Simulation summary

Ba2SnBiAs in P2_1/m by r2SCAN+rVV10 => R at λ = 450 nm 42 %, R at λ = 550 nm 38 %, R at λ = 633 nm 38 %, R at λ = 650 nm 37 %
Zr2Pd4In3 in P-3m1 by r2SCAN => R at λ = 450 nm 45 %, R at λ = 550 nm 45 %, R at λ = 633 nm 44 %, R at λ = 650 nm 45 %
RhPtBi4 in P2_1/c by r2SCAN+rVV10 => R at λ = 450 nm 64 %, R at λ = 550 nm 65 %, R at λ = 633 nm 64 %, R at λ = 650 nm 63 %
YScRh2 in P4/mmm by r2SCAN => R at λ = 450 nm 28 %, R at λ = 550 nm 43 %, R at λ = 633 nm 54 %, R at λ = 650 nm 57 %